* zinc-blende gallium phosphide (space group F-43m), Pt incorporated on the Ga sublattice, charge +1, spin 1, about Cs symmetry, nucleus: P with 4 Ga at 2.36 to 2.37 Å, 5.93 Å from the atom with the most spin, mean of 3 alike: HSE06 (remark: the ground state is unsure; the isotropic part lacks core polarization) isotropic component of the phosphorus-31 hyperfine tensor 20.3 MHz, anisotropic part of the ³¹P hyperfine tensor, (A∥ − a_iso)/2 4.73 MHz